First-principles data

When HgAs<sub>2</sub> [P6<sub>3</sub>/mmc] is calculated with optB86b-vdW, the volume is 26.3 Å³ per atom. When Ba3Ta2O8 [R-3m] (gap: HSE06, wavelength: 420, thickness: 500) is calculated with r2SCAN with independent particles and HSE06's gap, the spread of the onset of absorption between polarisations is 0.15 eV, the absorption coefficient at 420 nm is 0.00 per μm, the limiting solar efficiency of a film 500 nm thick is 0.0 %, the electronic permittivity by independent particles is 3.53 and the Abbe number is 44.7. We ran r2SCAN on trirutile MgTa<sub>2</sub>O<sub>6</sub> and found that its density is 7.81 g/cm³, its energy above competing phases is 6 meV/atom and its cohesive energy is 6.99 eV/atom. We ran G0W0@r2SCAN, with spin-orbit coupling where it matters, averaged at 300 K, over all directions on rhombohedral BaTiO3 [R3m] and found that its mean electron mass by G0W0 is 1.80 mₑ. When RbSm<sub>3</sub>F<sub>10</sub> [Fm-3m] is calculated with r2SCAN, the shear modulus is 42 GPa and the Young's modulus is 110 GPa. We ran r2SCANh on Ag2CdO4 [I41/amd] and found that its volume is 14.3 Å³ per atom. We ran r2SCAN on the (10-1) face of Y<sub>2</sub>ZrN<sub>3</sub> [C2/m] and found that its surface energy is 1.28 J/m². We ran Boltzmann equation in the hybrid HSE06, with Sn's mass set to 47.9 on Sr2Sn3O8 [C2/m] (temperature: 300, mass of: Sn, mass: 47.9) and found that its mean lattice thermal conductivity at 300 K by the Boltzmann equation in HSE06, with one element's mass changed is 8.88 W/(m K), its lattice thermal conductivity in its best direction at 300 K by the Boltzmann equation in HSE06, with one element's mass changed is 10.54 W/(m K), its lattice thermal conductivity in its worst direction at 300 K by the Boltzmann equation in HSE06, with one element's mass changed is 7.19 W/(m K), its ratio of the best direction's lattice thermal conductivity to the worst's at 300 K by the Boltzmann equation in HSE06, with one element's mass changed is 1.47, its mean lattice thermal conductivity with one isotope of each element at 300 K by the Boltzmann equation in HSE06, with one element's mass changed is 8.93 W/(m K) and its mean width of the phonons, as a share of their frequency, at 300 K by the Boltzmann equation in HSE06, with one element's mass changed is 1.44 %. We ran r2SCAN on YBiV2O8 [I-4m2] and found that its volume is 13.8 Å³ per atom. We ran r2SCAN on Ho2MnSi2 [C2/m] (remark: 4f moments left out) and found that its largest atomic moment is 3.41 μB, its magnetisation is 0.00 T, its size of the spin polarisation at Fermi level is 0.00 % and its lead of parallel spins over the best other order is -156 meV per magnetic atom. When CdGa2S4 [I-4] is calculated with BSE on r2SCAN, the linear dichroism of the S K edge is 0.04 Mb and the depth of the S K edge's first peak under the conduction band by the Bethe-Salpeter equation is 0.1 eV. When Ba<sub>3</sub>Ga<sub>4</sub>O<sub>9</sub> [P-1] (gap: HSE06, wavelength: 589, thickness: 500) is calculated with r2SCAN with independent particles and HSE06's gap, where absorption reaches 1 per μm (remark: by direct transitions alone, 0.25 eV above the indirect gap), the photon energy at which absorption reaches 1 per μm is 5.03 eV. When Sn<sub>3</sub>WO<sub>6</sub> [R-3] is calculated with r2SCAN, the computed band gap is 0.72 eV. We ran r2SCAN on the (111) face of RbAu<sub>3</sub>Ga<sub>2</sub> [Pnma] and found that its surface energy is 0.62 J/m². When Tl<sub>2</sub>O<sub>3</sub> [Ia-3] is calculated with r2SCAN+rVV10, the formation energy is -0.84 eV per atom. As measured, it has a formation enthalpy of -390.6 kJ/mol, or -0.8097 eV/atom (298 K). When Mn<sub>3</sub>Co<sub>4</sub>Al [P4/mmm] is calculated with r2SCAN, the density is 7.79 g/cm³, the energy above competing phases is 43 meV/atom, the cohesive energy is 4.26 eV/atom and the states at Fermi level is 0.64 per eV per atom.